Within r²SCAN, ScAlO3 perovskite (Pnma) is found to have an average linear thermal expansion coefficient at 1000 K of 9.7 ppm/K and an average linear thermal expansion coefficient at 1300 K of 9.9 ppm/K. Within HSE06 with spin–orbit coupling, mobile electrons in CaGa2TeO6 (C2/c) is found to have a (PF/τ)_max (300 K) of 12 ×10¹⁰ W/(m K² s), a (PF/τ)_max (600 K) of 20 ×10¹⁰ W/(m K² s) and a (PF/τ)_max (900 K) of 25 ×10¹⁰ W/(m K² s). Within r²SCAN, ZnAl2Se4 (I-4) is found to have an average vibrational frequency of the zinc atoms of 141 cm⁻¹, an average vibrational frequency of the aluminum atoms of 314 cm⁻¹ and an average vibrational frequency of the selenium atoms of 151 cm⁻¹. Within r²SCAN, Dy3NiGaS7 (P63) (remark: without LO-TO splitting) is found to have a top zone-centre optical mode of 392 cm⁻¹. LaY2In3Te6 (C2/m) (temperature: 300 K) was studied in r²SCAN+rVV10, where its median mean free path of heat-carrying phonons equals 15 nm, its median heat-carrier speed equals 1.5 km s⁻¹ and its τ_median of heat-conducting phonons equals 7.9 ps. layered LiRhO2 (R-3m) was studied in r²SCAN, where its average vibrational frequency of the lithium atoms equals 271 cm⁻¹, its average vibrational frequency of the rhodium atoms equals 256 cm⁻¹ and its average vibrational frequency of the oxygen atoms equals 454 cm⁻¹. Within r²SCAN, YAlIrO6 (P-31c) (remark: without LO-TO splitting) is found to have a top zone-centre optical mode of 756 cm⁻¹. Within r²SCAN+U, CuNiAuO4 (Imma) is found to have a ⟨ω_ph⟩ of 310 cm⁻¹, a Debye temperature from the mean phonon frequency of 594 K, a maximum phonon gap width Δω_max of 0 cm⁻¹, an energy of zero-point lattice vibrations of 57.6 meV per atom and a specific isochoric heat capacity c_v at T = 298 K of 0.370 J/(g K). CdAs2 (Pna21) was studied in r²SCAN+rVV10, where its square root of the per-axis mean-square displacement (MSD) of Cd at 0 K equals 0.046 Å and its square root of the per-axis mean-square displacement (MSD) of As at 0 K equals 0.044 Å. Within r²SCAN, Ag2ZnSiS4 (Pmn21) is found to have an E above hull of 14 meV per atom, a cohesive energy E_c of 3.56 eV atom⁻¹ and a ρ of 4.37 g/cm3. As measured, Ag2ZnSiS4 (monoclinic, Pc) has a density of 4.366 g/cm³ (calculated from X-ray cell). Within PBEsol with spin–orbit coupling, Ta2V3Si (P63/mmc) is found to have a bulk resistivity at room temperature of 67.0 micro-ohm cm. Within r²SCAN+U+rVV10, MoN2F4 (P-1) is found to have a V/N of 15.7 Å3/atom.